| compound | case | functional | remark | outward movement of the Al atom [angstrom] | N_b(Al–surface), remaining |
|---|---|---|---|---|---|
| clean amorphous Al2O3 surface | top Al atom (originally bonded to 3 O) carrying 1 OCH3 (the surface has 1 H on its O atoms), 1.11 nm² cell | r2SCAN+rVV10 | one patch of a glass that a learned potential made | -0.90 | 4 |